Within r2SCAN meta-GGA, SbAs2Se6 (space group C2/c, #15) is found to have a net magnetic moment μ of 0.00 μ_B/atom.

FeSn16B7F56 (space group Cm, #8) was studied in r2SCAN+rVV10 (remark: the magnetic order is undecided), where its net magnetic moment μ equals 0.06 μ_B/atom.

Mn8CaO16 (space group Pc, #7) was studied in r2SCAN+U (remark: the magnetic order is undecided), where its net magnetic moment μ equals 0.00 μ_B/atom.

Within r2SCAN+rVV10, ScGeTe3 (space group R-3, #148) is found to have a net magnetic moment μ of 0.00 μ_B/atom.

Te (space group I4/mmm) was studied in r2SCAN+D4, where its net magnetic moment μ equals 0.00 μ_B/atom.

magnesium orthovanadate (space group Cmce, #64) was studied in r2SCAN+rVV10, where its net magnetic moment μ equals 0.00 μ_B/atom.

strontium zirconium selenide (space group Pnma, #62) was studied in r2SCAN+rVV10, where its net magnetic moment μ equals 0.00 μ_B/atom.

ZrSc2N3 (space group C2/m, #12) was studied in r2SCAN meta-GGA, where its net magnetic moment μ equals 0.00 μ_B/atom.

Y2MnSbO7 (space group Imma) was studied in r2SCAN meta-GGA, where its net magnetic moment μ equals 0.00 μ_B/atom.

BaCs2P2O6 (space group R-3m, #166) was studied in r2SCAN meta-GGA, where its net magnetic moment μ equals 0.00 μ_B/atom.

Al8Cr5 (space group R3m, #160) was studied in r2SCAN meta-GGA, where its net magnetic moment μ equals 0.14 μ_B/atom.

Within r2SCAN meta-GGA, Mo6Cs10N15 (space group R-3c, #167) is found to have a net magnetic moment μ of 0.00 μ_B/atom.

Within r2SCAN meta-GGA, NbRhGe (space group Pnma) is found to have a net magnetic moment μ of 0.00 μ_B/atom.

Within r2SCAN meta-GGA, LaNi2Si (space group Cmcm) is found to have a net magnetic moment μ of 0.00 μ_B/atom.

Cu4Pd15Sc (space group P4/mmm, #123) was studied in revTPSS, where its net magnetic moment μ equals 0.00 μ_B/atom.

CuAsSe (space group Pnma) was studied in r2SCAN+rVV10, where its net magnetic moment μ equals 0.00 μ_B/atom.

GaMn6ZrSi5 (space group P-6m2, #187) was studied in r2SCAN meta-GGA, where its net magnetic moment μ equals 0.00 μ_B/atom.

Within r2SCAN meta-GGA, Al2Mn2Ge (space group C2/m, #12) is found to have a net magnetic moment μ of 0.00 μ_B/atom.

Within r2SCAN meta-GGA, BaCaMg2P2F2 (space group P4/nmm) is found to have a net magnetic moment μ of 0.00 μ_B/atom.

Cs2GeTe3 (space group Cmc21, #36) was studied in r2SCAN+rVV10, where its net magnetic moment μ equals 0.00 μ_B/atom.

PbZnSb2 (space group I-42d, #122) was studied in r2SCAN+rVV10, where its net magnetic moment μ equals 0.00 μ_B/atom.

perovskite RhPrO3 was studied in r2SCAN meta-GGA (remark: 4f moments left out), where its net magnetic moment μ equals 0.00 μ_B/atom.

Within r2SCAN+rVV10, Heusler GaHfNi2 is found to have a net magnetic moment μ of 0.00 μ_B/atom.

Within r2SCAN+rVV10, Lu2CCl2 (space group R-3m, #166) is found to have a net magnetic moment μ of 0.00 μ_B/atom.